Crystal	Symmetry	Functional	Result
AuCa2Ge3Pt4	P-4m2	r2SCAN meta-GGA	interband ε2 (3 eV) 8.6; interband ε2 (5 eV) 6.0
C8H20I4N2Pb	P2_1/c	r2SCAN+rVV10	theoretical band gap 2.50 eV
AgNiSn6	R-3	r2SCAN meta-GGA	absorption of a small sphere in water (400 to 700 nm) 7.9 μm²/μm³; absorption of a small sphere in water (700 to 1350 nm) 1.9 μm²/μm³
Ni5Pt7	Pmm2	r2SCAN meta-GGA	sizes of spin moments (with spin-orbit coupling, Ni) 1.04 μB; net spin moment (with spin-orbit coupling) 6.49 μB per formula unit
YMnTeO6	C2/c	r2SCAN+U	electrons per atom (filled shells, Te 5p) 1.2; band centre from the valence band top (filled shells, Te 5p) -6.46 eV; electrons per atom (filled shells, O 2p) 5.0; band centre from the valence band top (filled shells, O 2p) -3.56 eV
GeNi5Pt6	Immm	r2SCAN meta-GGA	mean Bader basin volume (Ni) 9.9 Å³; mean Bader basin volume (Pt) 16.6 Å³; mean Bader basin volume (Ge) 11.3 Å³
Y2CmN3	P-3m1	r2SCAN meta-GGA	permittivity at 633 nm (ε1) 6.7; permittivity at 633 nm (ε2) 5.4
SSe5Sn6	C2/m	r2SCAN+rVV10	interband ε2 (3 eV) 18; interband ε2 (5 eV) 4.4